Formula; Space group; Functional; Ti 3d partial density of states at the Fermi level per eV per Ti atom; Pd 4d partial density of states at the Fermi level per eV per Pd atom; In 5s partial density of states at the Fermi level per eV per In atom; In 5p partial density of states at the Fermi level per eV per In atom
Ti3Pd4In; Pmma; r2SCAN; 1.15; 0.23; 0.021; 0.30